{"formula": "Ni-Mo compound NiMo2", "sg": "I4/mmm, #139", "case": "with the lattice vectors of TiMo2", "xc": "DFT-PBEsol", "mean distance to the nearest neighbour [Å]": 2.678, "mean distance from the Ni site to its 8 nearest neighbours [Å]": 2.743}